DFT results

We ran hybrid DFT (HSE06) on vanadium (V, which isn't a vacancy) on Zr's site in monoclinic ZrO2 in P21/c (charge 0, spin 1/2, about C1 symmetry, nucleus: Zr with 7 O at 2.07 to 2.28 Å, 3.31 Å from the atom with the most spin) (remark: hardly checked against measurements for such a metal; the isotropic part is numerically unsure by about 3 MHz; the isotropic part lacks core polarization) and found that its isotropic ⁹¹Zr HFCC is -7.58 MHz.